Compound	Space group	Functional	Remark	Result
intermetallic Nb₃Ru₂Mo₂	No. 166	PET-OMAD-S (machine-learned potential)	-	stiffness matrix element C44 74.73 GPa; Poisson's ratio (Voigt–Reuss–Hill average) 0.351; aggregate compressional wave velocity V_P 5.656 km/s; transverse wave speed c_T in a polycrystalline solid 2.711 km/s; Debye characteristic temperature from elastic data 363.2 K
indium copper antimonide InCu₂Sb	No. 166	DFT-HSE06	doubtful: it relaxed to a cell whose proportions differ from the given one's by over 8%	stiffness matrix element C44 1.74 GPa
intermetallic Ni₄PdPt₃	No. 139	PET-OMat-S (machine-learned potential)	-	stiffness matrix element C44 110.1 GPa; Poisson's ratio (Voigt–Reuss–Hill average) 0.325; aggregate compressional wave velocity V_P 4.629 km/s; transverse wave speed c_T in a polycrystalline solid 2.355 km/s; Debye characteristic temperature from elastic data 331.9 K
In2SeS	R3m	DFT-r2SCAN	-	stiffness matrix element C44 20.83 GPa; Poisson's ratio (Voigt–Reuss–Hill average) 0.298; aggregate compressional wave velocity V_P 3.650 km/s; transverse wave speed c_T in a polycrystalline solid 1.958 km/s; Debye characteristic temperature from elastic data 222.7 K
zirconium palladium antimonide Zr₃Pd₄Sb₄	No. 121	PET-OMAD-S (machine-learned potential)	-	stiffness matrix element C44 45.04 GPa; Poisson's ratio (Voigt–Reuss–Hill average) 0.330; aggregate compressional wave velocity V_P 4.439 km/s; transverse wave speed c_T in a polycrystalline solid 2.239 km/s; Debye characteristic temperature from elastic data 265.3 K
intermetallic TiNbNi₂Zn₂	No. 164	SevenNet-0 (machine-learned potential)	-	stiffness matrix element C44 27.91 GPa; Poisson's ratio (Voigt–Reuss–Hill average) 0.394; aggregate compressional wave velocity V_P 5.149 km/s; transverse wave speed c_T in a polycrystalline solid 2.156 km/s; Debye characteristic temperature from elastic data 301.9 K
Ti2RhPtGe2	P-6m2	PET-OMat-S (machine-learned potential)	-	stiffness matrix element C44 28.20 GPa; Poisson's ratio (Voigt–Reuss–Hill average) 0.367; aggregate compressional wave velocity V_P 4.796 km/s; transverse wave speed c_T in a polycrystalline solid 2.196 km/s; Debye characteristic temperature from elastic data 297.1 K
magnesium zirconium nitride MgZr₂N	No. 160	PET-OMat-S (machine-learned potential)	-	stiffness matrix element C44 30.92 GPa; Poisson's ratio (Voigt–Reuss–Hill average) 0.268; aggregate compressional wave velocity V_P 5.326 km/s; transverse wave speed c_T in a polycrystalline solid 2.998 km/s; Debye characteristic temperature from elastic data 377.3 K
intermetallic Ba₂Au	No. 225	DFT-PBEsol	-	stiffness matrix element C44 2.87 GPa; ħω_p (directional average) 4.000 eV; ρ_0λ averaged over transport directions 15.27 10⁻¹⁶ Ω m²; Poisson's ratio (Voigt–Reuss–Hill average) 0.369; aggregate compressional wave velocity V_P 2.232 km/s; transverse wave speed c_T in a polycrystalline solid 1.018 km/s
Ga₅N₂As₂Sb	No. 160	PET-OMAD-S (machine-learned potential)	-	stiffness matrix element C44 30.73 GPa; Poisson's ratio (Voigt–Reuss–Hill average) 0.330; aggregate compressional wave velocity V_P 4.516 km/s; transverse wave speed c_T in a polycrystalline solid 2.276 km/s; Debye characteristic temperature from elastic data 285.6 K
LaSbO4	I41/a	MACE-MPA-0 (machine-learned potential)	-	stiffness matrix element C44 33.18 GPa; Poisson's ratio (Voigt–Reuss–Hill average) 0.396; aggregate compressional wave velocity V_P 4.964 km/s; transverse wave speed c_T in a polycrystalline solid 2.057 km/s; Debye characteristic temperature from elastic data 282.9 K
Ni5Sn	R32	MACE-MPA-0 (machine-learned potential)	-	stiffness matrix element C44 52.65 GPa; Poisson's ratio (Voigt–Reuss–Hill average) 0.339; aggregate compressional wave velocity V_P 5.224 km/s; transverse wave speed c_T in a polycrystalline solid 2.578 km/s; Debye characteristic temperature from elastic data 373.8 K
Ge₇S₂Se₂Te₃	No. 166	DFT-PBEsol	-	stiffness matrix element C44 69.06 GPa; Poisson's ratio (Voigt–Reuss–Hill average) 0.201; aggregate compressional wave velocity V_P 4.618 km/s; transverse wave speed c_T in a polycrystalline solid 2.825 km/s; Debye characteristic temperature from elastic data 329.0 K
magnesium gallium tin nitride MgGa₂SnN₄	No. 121	PET-OMAD-S (machine-learned potential)	-	stiffness matrix element C44 106.6 GPa; Poisson's ratio (Voigt–Reuss–Hill average) 0.284; aggregate compressional wave velocity V_P 6.735 km/s; transverse wave speed c_T in a polycrystalline solid 3.696 km/s; Debye characteristic temperature from elastic data 527.3 K
magnesium gallium selenide Mg₂Ga₂Se₅	No. 164	PET-MAD-S 1.6+D3(BJ) (machine-learned potential)	-	stiffness matrix element C44 14.78 GPa; Poisson's ratio (Voigt–Reuss–Hill average) 0.225
Sr2RhAl	R3m	PET-OMat-S (machine-learned potential)	-	stiffness matrix element C44 6.19 GPa; Poisson's ratio (Voigt–Reuss–Hill average) 0.333; aggregate compressional wave velocity V_P 3.468 km/s; transverse wave speed c_T in a polycrystalline solid 1.734 km/s; Debye characteristic temperature from elastic data 179.6 K